DFT results

With r²SCAN+rVV10, we obtain for GaLaSe2 (space group R-3m) an E_f of -1.43 eV per atom.
With r²SCAN+rVV10, we obtain for Zr3O2 (space group P63/mmc) (spin-unpolarized) an E_f of -2.24 eV per atom.
Calculations on Bi2SbTe3 (space group P-3m1) with r²SCAN+D4 yield an E_f of -0.22 eV per atom.
Calculations on Rh2BaSi2 (space group P21/c) with r2SCAN yield an E_f of -0.96 eV per atom.
With r2SCAN, we obtain for InZnAsTe (space group R3m) an E_f of -0.47 eV per atom.
With r2SCAN, we obtain for Ag2HgGeTeS3 (space group Cm) an E_f of -0.24 eV per atom.
With r2SCAN, we obtain for Sn2PbIr2 (space group P63/mmc) an E_f of -0.14 eV per atom.
Calculations on cobalt (space group Im-3m) with r2SCAN yield an E_f of -0.01 eV per atom. Measurements on Co (β, fcc, Fm-3m) find a formation enthalpy of 0.11 kcal/mol (298 K, relative to α hexagonal Co).
Calculations on InCdZr2 (space group P4/mmm) with r2SCAN yield an E_f of -0.30 eV per atom.
With r2SCAN, we obtain for CrZrGe2 (space group Pbam) an E_f of -0.48 eV per atom.
Calculations on Ni2LuSi2 (space group I4/mmm) with r2SCAN yield an E_f of -0.84 eV per atom.
Calculations on rubidium tantalate (space group Pm-3m) with r2SCAN yield an E_f of -2.83 eV per atom.
With r2SCAN, we obtain for Ga4GeSb2Se (space group I-4) an E_f of -0.28 eV per atom.
With r²SCAN+rVV10, we obtain for MoZrO4 (space group I41/amd) an E_f of -2.86 eV per atom.
With r²SCAN+rVV10, we obtain for SnUTe4 (space group Imm2) an E_f of -0.61 eV per atom.
With r2SCAN, we obtain for UCaBa2O6 (space group P21/c) an E_f of -3.39 eV per atom. In experiments on UCaBa2O6 (perovskite type), the formation enthalpy is -3295.8 kJ/mol, or -3.4159 eV/atom (298.15 K, solution calorimetry).